DFT results

Q: What does RPBE//r²SCAN+rVV10 give for the etch step CHF3(g) → CF2 (near the surface, with no covalent bond to it) + F (on 1 Hf) + H (on 1 O) (CHF3 breaking its C-F bond) on HfO2(-111) (monoclinic phase, bare surface) (A = 1.31 nm² per surface cell) (remark: not checked against measurements)?
A: The pre-reaction adsorption energy, negative for a bound state is 0.12 eV and the E(product) − E(separated reactants) is 0.84 eV.

Q: What does HSE06 on r²SCAN+rVV10 geometries give for the 180-degree domain wall lying in (010) in ferroelectric Pca21 ZrO2 (tetragonal mode keeps its sign, polar-layer registry maintained, lattice strain of +1.5% in a and 0% in b, normal to the polar direction) (remark: not checked against measurements)?
A: The domain wall formation energy per unit area is 250.6 mJ/m² and the E_m of the whole wall for one step, with O retained in its cation tetrahedron is 21.7 mJ/m².

Task: estimate the LC-ωPBE-D3(BJ)/SMD//B3LYP-D4 result for the aqueous cleavage of the Si-O bond of Si(CH2Cl)(OH)2-OSiH3 (a cluster model of a low-k film or a silane's monolayer) by OH⁻ (3 added explicit waters, c(etchant) = 1 mol/L, along the associative path) (remark: this method missed its lab check).
Answer: activation free energy at 25 °C (largest rise from the reactants or any earlier minimum) 56.8 kJ mol⁻¹ and log₁₀(k_TST/s⁻¹) per bond (25 °C, [etchant] = 1 M) 2.8

Q: What does HSE06 on r²SCAN geometries give for an O atom (bonded to 1 In, 1 Ga and 1 Zn at 1.84 to 2.09 Å) (the higher in coupling of 2 such) in low-density amorphous structure of InGaZnO4 at 4.75 grams per cubic centimetre (quenched structure 2, no defects) (remark: such values missed their lab check; a learned potential made the glass)?
A: The C_Q (e²qQ/h) of ¹⁷O is 4.66 MHz.

Q: What does harmonic transition-state theory on rev-vdW-DF2 give for the reaction AlH(EtCp)* → AlH* + (EtCp)* on Al-terminated RuAl(100) (remark: this method missed its lab check on barriers; DFT didn't follow the whole path)?
A: The log10(k_f/s⁻¹) at 200 °C is 8.7, the log10(k_f/s⁻¹) at 300 °C is 9.4, the log10(k_f/s⁻¹) at 400 °C is 9.8 and the log10 of the reverse rate coefficient in s⁻¹ per surface site at 300 °C, for unit coverages of the reacting species is 8.0.

Q: What does r2SCAN meta-GGA give for interstitial F in Ni3Al (Pm-3m) (most stable site, F next to 1 Al and 3 Ni) (remark: run without spin, though r2SCAN would give the crystal moments; rough, from a coarse k-mesh)?
A: The V_rel is 14.0 Å³.

Task: estimate the r²SCAN+rVV10 with PBEsol's Born charges and ε∞ result for perovskite BaTiO3 with 6 Ti replaced by Zr in a supercell of 8 formula units (one quasi-random atomic arrangement, lattice vectors frozen at their stress-free values, symmetry P4mm, pseudo-cubic axes a, b, c from shortest to longest, one domain at 0 K) (remark: this method missed its lab check; the cell is polar, so this may be a frozen ferroelectric's response; its symmetry isn't settled).
Answer: lowest eigenvalue of ε(0) 40.7, intermediate principal static dielectric constant 108 and largest principal component of the total (electronic + ionic) static dielectric tensor 108

Task: estimate the scalar-relativistic r²SCAN result for an isolated neutral O–Bi atom pair (lowest-lying state found, measured from the free-atom dissociation limit) (remark: not checked against measurements).
Answer: potential energy of interaction with the atoms 0.5 Å apart 1065.3 eV, potential energy of interaction with the atoms 0.6 Å apart 597.7 eV, potential energy of interaction with the atoms 0.7 Å apart 350.6 eV and potential energy of interaction with the atoms 0.8 Å apart 213.3 eV

Task: estimate the a mean-field microkinetic model on RPBE//rev-vdW-DF2 (worse than guessing on published processes) result for thermal ALD of iridium on (211)-oriented iridium by sequential exposure to (C5H5)Ir(cod) and HCOOH (doses: 10 Pa for 2 s then 100 Pa for 10 s, with 5 s purges, cod: 1,5-cyclooctadiene) (remark: this model missed its lab check; every site acts as a step edge in the model; the model has no sink for the precursor's carbon, so any that stays limits growth; no growth of Ir; that may be false, as this functional puts deposition too far uphill).
Answer: net growth per cycle (GPC) of Ir at 300 °C 0.015 atoms/nm² and net growth per cycle (GPC) of Ir at 400 °C 0.067 atoms/nm²

Task: estimate the r²SCAN-D4//ωB97X-D3(BJ) result for the electron-impact fragmentation of WHF4 gas into the cation WF4⁺ and the atomic anion H⁻ (remark: not checked against measurements).
Answer: thermodynamic energy threshold E_thr at 0 K 10.44 eV

Q: What does r2SCAN meta-GGA give for TiSi2 (Fddd) (C54 structure, axes b < a < c, in biaxial tension in (001), equal strains in the plane, free along its normal)?
A: The energy relative to the unstrained crystal at 0.8% in-plane biaxial strain is 1.9 meV/atom, the energy relative to the unstrained crystal at 2% in-plane biaxial strain is 11.4 meV/atom, the energy relative to the unstrained crystal at 4% in-plane biaxial strain is 42.2 meV/atom, the energy relative to the unstrained crystal at 6% in-plane biaxial strain is 87.8 meV/atom, the energy relative to the unstrained crystal at 8% in-plane biaxial strain is 144.5 meV/atom and the energy relative to the unstrained crystal at 10% in-plane biaxial strain is 209.5 meV/atom.

Task: estimate the r²SCAN+rVV10 result for the etch step (*Ge)3GeCl + H(g) → (*Ge)2GeHCl + *Ge• (H• breaking the Ge-Ge back bond) on Ge(111), with one Cl on each top Ge atom (1.25 nm² cell) (remark: this method missed its lab check on barriers; semilocal DFT tends to lower or remove radicals' barriers; the saddle may be that of another motion).
Answer: intrinsic barrier from the adsorbed state 0.13 eV, TS energy relative to separated reactants 0.07 eV and overall barrier height, max(E_j − E_i) for state j after state i 0.13 eV

Q: What does RPBE//rev-vdW-DF2 give for the (20-21) surface of Pd2Si (P-62m) (outer planes as cut: Si/Pd/Pd/Pd at depths of 0.0/0.1/0.7/1.4 Å) (remark: not checked against measurements; the surface reconstructs far from this termination)?
A: The surface energy per unit area (at mid-range chemical potentials) is 1.26 J/m2.

Q: What does HSE06 on r²SCAN geometries give for an O atom (bonded to 2 In and 1 Ga at 1.85 to 2.15 Å) in amorphous indium gallium zinc oxide with an atomic ratio of In:Ga:Zn = 2:1:1 (quenched structure 1, no defects) (remark: such values missed their lab check; a learned potential made the glass)?
A: The C_Q (e²qQ/h) of ¹⁷O is 4.70 MHz.

Task: estimate the optB88-vdW//rev-vdW-DF2 result for the bond-breaking step that turns adsorbed CHOH into adsorbed COH plus hydrogen adatom on Co/Si-terminated CoSi(100) (remark: the same calculation in rev-vdW-DF2 missed its lab check).
Answer: forward activation barrier from the adsorbed reactant 0.77 eV

Q: What does r2SCAN meta-GGA give for Cu at the Ir(111)/TaN(0001) coincidence interface with Ta-terminated WC-type TaN (A = 1.02 nm² per solute, coincidence lattice of 16:13 surface meshes, azimuthal rotation 13.9°, TaN strained by 2.7% and 2.7%) (remark: this method missed its lab check; an idealized interface, with no sites tried inside the TaN; the host has moments that may be an artifact; the conductor would break within itself first)?
A: The change in ideal work of separation per segregant atom, Rice-Wang thermodynamic model, segregant on the TaN fracture surface (negative if embrittling) is -0.33 eV and the change in work of separation per unit area, solute on the TaN fracture surface is -0.05 J/m2.

Q: What does r2SCAN meta-GGA give for oxygen vacancy near the a-Al2O3/a-InGa3Zn2O8 interface (0.8 Å from interface 2 on the amorphous InGa3Zn2O8 side) (remark: one site in one model; one charge is only metastable; a lower structure may be missing; the same calculation in HSE06 missed its lab check)?
A: The thermodynamic transition level ε(+2/0) relative to the valence band maximum of amorphous InGa3Zn2O8 is 2.81 eV.

Q: What does HSE06-D3(BJ)//r²SCAN+rVV10 give for the reaction O-H* + MoO2Cl2 → O-MoO2Cl* + HCl at a full inhibitor layer of bis(dimethylamino)dimethylsilane (bound by SiMe2(NMe2)2 + H* → SiC4H12N* + C2H7N; 3.1 per nm²), less one molecule per cell, on amorphous Ta2O5 with 4.7 OH per nm² (1.27 nm² cell) (remark: not checked against measurements; one patch of a glass that a learned potential made; the slab has a lower form)?
A: The TS energy relative to separated reactants is -0.23 eV, the transition-state energy relative to the adsorbed state is 0.33 eV, the shift of the transition-state energy by the inhibitor, inhibited less uninhibited surface, each at its best site is 1.14 eV, the reaction energy with the products still adsorbed, referenced to the separated reactants is -0.76 eV and the energy of the separated products relative to the separated reactants is -0.49 eV.

Task: estimate the PBE0-D3(BJ) on r²SCAN+rVV10 geometries result for the reaction Si-O + H2S → Si-SH + H-O of one molecule with one Si-O bond in OSG network (SiCOH) of composition Si27C18O45H54 with 1.5 silicon atoms per CH3 group (bond with the minimum transition-state energy among those sampled) (remark: barely checked against measurements; the glass is a bond-switching model; probably about 0.2 eV too low, to judge by coupled cluster on molecules).
Answer: barrier to reaction from the molecule's energetically most favourable state beside the bond 1.78 eV

Q: What does r²SCAN+rVV10 give for SiH4 adsorbate on Si(111) with a complete Si–CH3 termination layer (adsorbed as the whole molecule, 0.87 per square nanometre) (remark: not checked against measurements)?
A: The binding energy to the surface (negative if bound) is -0.15 eV.

Task: estimate the r2SCAN meta-GGA result for S diffusion along the coincidence interface of Cu(111) with β-Si3N4(0001) (matched at 9:1 surface cells, rotated by 0°, Si3N4 strained by -0.3% and -0.3%) (remark: this method missed its lab check; an idealized interface).
Answer: E_m(S_Cu–V_Cu) along [-101] 1.80 eV and E_m(S_Cu–V_Cu) along [1-21] 1.80 eV

Q: What does rev-vdW-DF2//r²SCAN+rVV10 give for PH3 on alpha-cristobalite SiO2(101) bearing 4.9 surface F per nm² (adsorbed as the whole molecule, 0.61 per square nanometre) (remark: not checked against measurements)?
A: The binding energy to the surface (negative if bound) is -0.21 eV.

Task: estimate the r²SCAN+rVV10 result for ZrO2:Al (6.25 cat%) in the monoclinic P21/c phase with compensating V_O on 1.56% of sites (film constrained in plane to the (001) net of the polar phase, biaxially strained by 0%, own lowest-energy orientation, alloy modeled by one Zr30Al2O63 SQS).
Answer: effective coordination number (ECN) of Al 5.2, mean bond length around Al 1.924 Å, effective coordination number (ECN) of Zr 6.6, mean bond length around Zr 2.134 Å, effective coordination number (ECN) of O 3.3 and mean bond length around O 2.119 Å

Task: estimate the ωB97X-D3(BJ) result for the activated complex in the gas-phase protolytic reaction between SiH3N(CH3)2 and HCl that yields SiH2ClN(CH3)2 and H2 (singlet reaction channel).
Answer: bond-breaking Si···H distance 1.75 Å, Si–H Mayer BO (bond being broken) 0.37, bond-breaking H···Cl distance 1.76 Å, H–Cl Mayer BO (bond being broken) 0.26, forming Si–Cl bond length 2.56 Å and MBO(Si···Cl) for the bond being formed 0.52